Calculated properties

Formula, Case, Theory, DFT-r2SCAN CH3 adsorption energy [eV]
(0001) 1T-TiTe2 surface, slab: large, r2SCAN meta-GGA, 1.39